We ran PBEsol ΔSCF on r²SCAN+rVV10 geometries on an F atom (bonded to Si, and to Zn of the surface) of intact adsorbed SiF4 on clean surface of InGaZnO4 in the amorphous phase (adsorption density 0.86 nm⁻²) (remark: its lab check passed, but had no case like this; one small patch, and a learned potential made the glass) and found that its fluorine 1s ionisation energy referred to the adsorbate-free surface's vacuum level after calibration against a single measured line is 691.47 eV.
We ran optB88-vdW//rev-vdW-DF2 on the reaction H2* + I* → HI* + H* on Mo(110) (remark: not checked against measurements) and found that its reaction energy at infinite separation of the adsorbed species is 1.44 eV.
We ran hybrid DFT (HSE06) on substitutional defect Mg_Ga in an unsupported GaSe sheet one monolayer thick (remark: such values missed their lab check) and found that its charge-state transition level (+/0) referenced to the VBM is 0.53 eV, its donor ionization energy (+/0) is 2.31 eV, its ε(+1/0) vs. vacuum is -5.78 eV, its acceptor ionization energy (0/-) is 1.15 eV, its charge-state transition level (0/-) under the CBM is 1.70 eV and its ε(0/-1) vs. vacuum is -5.17 eV.
When a surface Zr atom (bonded to 7 O; 1.6 Å below the adsorbate-free surface's top heavy atom) beside reacted HCOOH (split into CHO2 (on Zr) and H (on O)) on hydroxylated m-ZrO2(-111) slab with 4.5 bridge-bonded OH per nm² of surface (adsorption density 0.75 nm⁻²) is calculated with r²SCAN ΔSCF on r²SCAN+rVV10 geometries (remark: its lab check passed, but had no case like this; its calibration, in a metal, may not carry over; other products may be lower; less sure for a transition metal in a compound), the zirconium 3d5/2 ionisation energy referred to the adsorbate-free surface's vacuum level after calibration against a single measured line is 185.88 eV.
When the reaction B-C + H2O → B-OH + H-C of one molecule with one B-C bond in amorphous SiBCN with 8 at.% H (Si28B24N54C8H10 model) (reaction at B having 2 B–N and 1 B–C bonds, cleaving a representative 1.6 Å bond to C that is 4-fold coordinated by B at 108°, 118° and 119° to the cleaved bond) is calculated with r²SCAN+rVV10 (remark: this method missed its lab check on reaction energies; the glass is a bond-switching model; this glass's gap and easiest reactions may be those of defects), the reaction free energy ΔG (T = 25 °C, p = 1 bar for each gas) is 0.97 eV, the reaction free energy ΔG (T = 400 °C, p = 1 bar for each gas) is 1.62 eV and the reaction free energy ΔG (T = 900 °C, p = 1 bar for each gas) is 2.44 eV.
We ran optB88-vdW//rev-vdW-DF2 on an adlayer of atomic Al on Al/Ni-terminated NiAl(110) (0.94 nm² cell) (remark: not checked against measurements; at best metastable in rev-vdW-DF2) and found that its mean formation energy per adsorbate under Al-rich conditions (μ_Al of the bulk solid) at 14.9 nm⁻² is -0.23 eV.
We ran DD-r²SCAN on N on O's site in α-quartz SiO2 (space group P3221) (in its lowest form at each charge) (remark: the supercell may bias an open shell's anisotropy; not checked against measurements) and found that its gradient of formation energy against tensile biaxial strain, (001) plane, charge +1, p-type limit (EF at VBM) is -6 meV/%, its strain derivative of the defect formation energy for uniaxial stress along [100] (tensile strain positive), charge state +1, EF at the VBM, minimum over defect orientations is -18 meV/% and its strain coefficient of the formation energy (tension positive) for uniaxial loading along [100] with free lateral relaxation, most positive over orientations, charge +1, Fermi level at EV is 9 meV/%.
When TiN (space group Fm-3m) (in shear on (001) along [110], other stresses relaxed) is calculated with DFT (r2SCAN), the true stress in shear at 21% strain is 33.3 GPa, the true stress in shear at 24.5% strain is 35.8 GPa, the true stress in shear at 28% strain is 36.4 GPa and the true stress in shear at 31.5% strain is 35.2 GPa.